First-principles data

Crystal	Case	Method	Remark	Result
slab model of the monoclinic HfO2 (111) surface (P21/c, free-standing, 5 cation layers)	each surface carrying 3 added NH3 per 49 Å²	r2SCAN+rVV10	not checked against measurements	mean interplanar spacing of cation planes 1 and 2 over both film surfaces, indexed from each surface inwards 2.810 Å; mean interplanar spacing of cation planes 2 and 3 over both film surfaces, indexed from each surface inwards 2.816 Å
a free-standing (110) film of 8 cation layers cut from polar orthorhombic (Pca21) ZrO2	polar axis c, at -3% biaxial strain, bare	r2SCAN+rVV10	not checked against measurements; it may have no barrier to the lower form; only metastable	cation layer 1–2 spacing (numbering from the higher-E_vac side) 1.618 Å; cation layer 2–3 spacing (numbering from the higher-E_vac side) 2.020 Å; cation layer 3–4 spacing (numbering from the higher-E_vac side) 1.783 Å; cation layer 4–5 spacing (numbering from the higher-E_vac side) 2.038 Å; cation layer 5–6 spacing (numbering from the higher-E_vac side) 1.653 Å; cation layer 6–7 spacing (numbering from the higher-E_vac side) 2.180 Å
a free-standing (001) film of 3 cation layers cut from brookite (Pbca) TiO2	indexed on a 9.2 × 5.4 × 5.1 Å cell, bare	r2SCAN+rVV10	not checked against measurements; it may have no barrier to the lower form; only metastable	mean interplanar spacing of cation planes 1 and 2 over both film surfaces, indexed from each surface inwards 2.544 Å
slab model of the monoclinic Hf0.5Zr0.5O2 (-111) surface (P21/c, free-standing, 4 cation layers)	Hf/Zr/Hf/Zr plane sequence, bare faces	r2SCAN+rVV10	not checked against measurements	mean interplanar spacing of cation planes 1 and 2 over both film surfaces, indexed from each surface inwards 3.165 Å; mean interplanar spacing of cation planes 2 and 3 over both film surfaces, indexed from each surface inwards 3.154 Å